Crystal  Symmetry  System  Theory  Result
alpha-TeO2  P4_12_12, no. 92  iron-on-tellurium substitution (Fe_Te), 1 in 16  r2SCAN+rVV10  substitution energy 0.42 eV
Cl6 Ir1 Mg1 Rb1  P312, no. 149  neutral fluorine interstitial defect (F_i), 27-atom cell  AM05  net magnetic moment of the simulation cell (spin only) 0.994 μ_B; highest spin magnetic moment among all atomic sites 0.266 μ_B
stannite Cu2HgGeS4  I-42m  Pt substituting for Cu, 10% Pt  r2SCAN  a 5.533 angstrom; c 10.48 angstrom; relative variation of the volume per atom 0.762 %
I3 Sc1  R-3, no. 148  2D sheet, 1 layer  r2SCAN+D3(BJ)  energy of cleavage 0.20 J m⁻²